First-principles data

- hexagonal aluminum nitride (space group No. 186), B4 phase, fixed isotropic pressure 8 GPa, tensile axis [0001], all other stresses relaxed, hydrostatic state as the reference for stress and strain: r²SCAN true stress in tension at 15% strain 50.5 GPa, true stress in tension at 17.5% strain 52.8 GPa, true stress in tension at 20% strain 51.7 GPa, true stress in tension at 22.5% strain 46.3 GPa
- hexagonal tantalum mononitride (space group No. 187), WC-type, [0001] tension under a constant hydrostatic tensile stress of 2 GPa, other stress components relaxed, stress and strain relative to the hydrostatic state: r²SCAN true stress in tension at 1% strain 7.79 GPa, true stress in tension at 2.5% strain 18.8 GPa, true stress in tension at 5% strain 35.7 GPa, true stress in tension at 7.5% strain 50.7 GPa, true stress in tension at 10% strain 64.1 GPa, true stress in tension at 12.5% strain 75.8 GPa
- cubic indium(III) phosphide (space group No. 216), under uniaxial strain perpendicular to (111), in-plane lattice parameters fixed: GGA-PBEsol true stress in tension at 1.2% strain 1.47 GPa, true stress in tension at 3% strain 3.54 GPa, true stress in tension at 6% strain 6.61 GPa, true stress in tension at 9% strain 9.13 GPa, true stress in tension at 12% strain 11.0 GPa, true stress in tension at 15% strain 11.9 GPa
- cubic aluminum (space group No. 225), [111] tensile test at a constant confining pressure of 4 GPa, other stresses relaxed, stress and strain measured from the hydrostatically compressed state: GGA-PBEsol (remark: past the first instability in r2SCAN) true stress in tension at 32.5% strain 15.7 GPa, true stress in tension at 35% strain 15.8 GPa, true stress in tension at 37.5% strain 15.7 GPa, true stress in tension at 40% strain 15.6 GPa, true stress in tension at 42.5% strain 15.4 GPa
- cubic nickel monoaluminide (space group No. 221), [100] tensile test at a constant confining pressure of 8 GPa, other stresses relaxed, stress and strain measured from the hydrostatically compressed state: RPBE (remark: past the first instability in r2SCAN) true stress in tension at 55% strain 43.9 GPa, true stress in tension at 57.5% strain 44.5 GPa, true stress in tension at 60% strain 44.7 GPa, true stress in tension at 62.5% strain 44.7 GPa, true stress in tension at 65% strain 44.4 GPa, true stress in tension at 67.5% strain 43.8 GPa
- SiO2 (space group P3121), α-quartz structure, in uniaxial strain normal to (11-20), lateral lattice held: RPBE true stress in tension at 1.2% strain 1.12 GPa, true stress in tension at 2.1% strain 2.16 GPa, true stress in tension at 3% strain 3.37 GPa, true stress in tension at 3.4% strain 4.13 GPa, true stress in tension at 3.8% strain 4.86 GPa, true stress in tension at 4.5% strain 6.34 GPa
- hexagonal gallium(III) nitride (space group No. 186), B4 structure, tensile axis ∥ [2-1-10], uniaxial stress state: r²SCAN true stress in tension at 1% strain 2.92 GPa, true stress in tension at 2.5% strain 7.15 GPa, true stress in tension at 5% strain 13.7 GPa, true stress in tension at 7.5% strain 19.4 GPa, true stress in tension at 10% strain 24.4 GPa, true stress in tension at 12.5% strain 28.7 GPa
- cubic titanium mononitride (space group No. 225), stretched along [111] with all other stress components relaxed to a constant 2 GPa hydrostatic tension, stress and strain in excess of their hydrostatic values: r²SCAN (remark: past the first instability in r2SCAN) true stress in tension at 30% strain 98.0 GPa, true stress in tension at 32.5% strain 101.9 GPa, true stress in tension at 35% strain 104.9 GPa, true stress in tension at 37.5% strain 107.1 GPa, true stress in tension at 40% strain 108.6 GPa, true stress in tension at 42.5% strain 109.3 GPa
- gallium(III) arsenide (space group No. 216), ordered substitutional alloy with Sb occupying 1/4 of the As sites, Ga4As3Sb (P-43m), uncharged cell, stretched in the [111] direction with all other strains free to relax: RPBE true stress in tension at 1% strain 1.00 GPa, true stress in tension at 2.5% strain 2.43 GPa, true stress in tension at 5% strain 4.60 GPa, true stress in tension at 7.5% strain 6.38 GPa, true stress in tension at 10% strain 7.70 GPa, true stress in tension at 12.5% strain 8.47 GPa
- silicon (space group No. 227), ordered substitutional alloy with Mg occupying 1/16 of the Si sites, Si15Mg (F-43m), uncharged cell, stretched in the [111] direction with all other strains free to relax: GGA-PBEsol true stress in tension at 1% strain 0.94 GPa, true stress in tension at 1.75% strain 1.56 GPa, true stress in tension at 2.1% strain 1.80 GPa